First-principles data

Task: estimate the DFT (r2SCAN) result for Dy2Cu12Ga5 (R-3m).
Answer: unscreened Drude plasma energy 4.18 eV, smallest eigenvalue of the unscreened plasma frequency tensor 3.87 eV, lowest plasmon energy ħω_pl 14.30 eV, localized surface plasmon resonance quality factor −ε1/ε2 at 633 nm 0.87, αs (opaque sample) 30 % and daylight transmittance of a 10 nm film 32 %

Task: estimate the DFT (r2SCAN) result for Y6Mg23Sb (Fm-3m).
Answer: unscreened Drude plasma energy 2.47 eV, lowest plasmon energy ħω_pl 11.47 eV, localized surface plasmon resonance quality factor −ε1/ε2 at 633 nm 0.42, αs (opaque sample) 32 %, daylight transmittance of a 10 nm film 22 % and mean imaginary dielectric constant ε₂ due to interband transitions at wavelengths of 800 to 2500 nm 56